optB88-vdW run on rhombohedral Ca1 Ni1 O3 in #167, Y incorporated on the Ca sublattice (YCa), on 1 of 8 sublattice sites (remark: doubtful: it includes the strain energy of another functional's geometry) finished: substitution energy = -3.6 eV
rMS-RPBEl run on ZrIr3B4 in P63/m, O substituting for B (6-fold site), 1 in 16 (remark: doubtful: it includes the strain energy of another functional's geometry) finished: substitution energy = 1.2 eV
HSE06 run on MnPt2Ag in P2/m, Au substituting for Pt, 1 in 16 finished: substitution energy = 0.3 eV
LDA run on orthorhombic Ge4 Ni4 Sc3 in #71, Si incorporated on the Ge sublattice (SiGe) (9-fold site), on 1 of 12 sublattice sites (remark: doubtful: it includes the strain energy of another functional's geometry) finished: substitution energy = -0.1 eV
rVV10 run on monoclinic Mg3 O6 Sn2 Zn1 in #6, Se incorporated on the O sublattice (SeO) (next to 1 Mg and 3 Sn), on 1 of 24 sublattice sites finished: substitution energy = 3.7 eV
PBEsol run on AsP, Pb substituting for As in a sheet, 1 in 16 finished: substitution energy = 1.1 eV
vdW-DF3-opt1 run on CV2 in P-3m1, Au substituting for V, 1 in 18 finished: substitution energy = 2.9 eV
r2SCAN+D3(BJ) run on CsAlTe2 in C2/c, P substituting for Te, 1 in 24 (remark: doubtful: it includes the strain energy of another functional's geometry) finished: substitution energy = 1.7 eV